DFT results

monoclinic IrSiTe (P2₁/c)
functional: HSEsol, of the electrons alone, at long wavelengths
refractive index anisotropy (Δn): 0.284
optical refractive index: 3.843

hexagonal Fe₂Ga (P6₂22)
functional: r²SCAN
net magnetization: 1.67 Bohr magnetons per atom

3R-CuAlO₂, temperature: 600, bands: hse06, doping: 21
functional: Boltzmann transport at a constant relaxation time (r2SCAN's bands fitted to HSE06's, with spin-orbit coupling)
Seebeck coefficient at 600 K and an electron concentration of 10²¹ cm⁻³ in the constant relaxation time approximation: -110 uV/K
m*_cond (n-type, n = 10²¹ cm⁻³, T = 600 K): 0.85 m0
electron complexity factor at 600 K and n = 10²¹ cm⁻³: 3.6
peak thermoelectric power factor (PF) for electrons at 600 K with a constant relaxation time of 10 fs: 39.6 μW/(cm K²)
doping-optimised n-type power factor along the most favourable axis at 600 K for a 10 fs scattering time: 40.3 μW/(cm K²)
n-type power factor anisotropy at 600 K (best-axis peak over worst-axis value at the same doping): 1.6

scheelite LuNbO₄
functional: r²SCAN
calculated bandgap energy: 4.22 eV

tetragonal Mo₃Sb₅Te₂ (I4/mmm), (111) slab
functional: r2SCAN+rVV10
specific surface energy: 1.33 J/m²

monoclinic Tb₂CoGeO₆ (P2₁/c), temperature: 300
functional: r2SCAN+rVV10
four-phonon scattering fraction for heat-carrying modes at 300 K from the Boltzmann transport equation with r2SCAN: 5.0 %
Λ at κ_cum/κL = 0.5 (r2SCAN phonon BTE, 300 K): 60.0 nm

tetragonal Pd₄S (P4̄2₁c)
functional: isotropic Eliashberg theory in r2SCAN
isotropic Migdal–Eliashberg critical temperature: 0.1 K

orthorhombic SrCr₂O₄ (Pnma)
functional: r²SCAN
net magnetization: 0.00 Bohr magnetons per atom

hexagonal Na₃P, temperature: 600, bands: hse06, doping: 21
functional: Boltzmann transport with scattering in proportion to the density of states (r2SCAN's bands fitted to HSE06's, with spin-orbit coupling)
p-type Seebeck coefficient S (p = 10²¹ cm⁻³, T = 600 K, τ⁻¹ ∝ DOS): 127 uV/K

rhombohedral Pt₂SnSiSe₂ (R3), temperature: 900, bands: hse06, carriers: holes, doping: 19
functional: AMSET without the carriers' screening of phonons (r2SCAN's bands fitted to HSE06's, with spin-orbit coupling)
AMSET thermopower at 900 K for 10¹⁹ cm⁻³ hole doping: 458 uV/K
AMSET-calculated p-type power factor maximized over carrier concentration at 900 K: 50.5 μW/(cm K²)
p-type PF_max (AMSET, best axis, 900 K): 53.8 μW/(cm K²)
ratio of the maximum p-type power factor along the best axis to the worst-axis power factor at the same carrier concentration (AMSET, 900 K): 1.1
dimensionless figure of merit at 900 K, optimized over hole concentration, for an assumed phonon thermal conductivity: 2.51

Sn5S6 (C2/m), (110) surface
functional: r2SCAN+rVV10
specific surface energy: 0.25 J/m²

hexagonal TiNbB₄ (P6/mmm)
functional: r²SCAN
atomic volume: 8.9 A^3/atom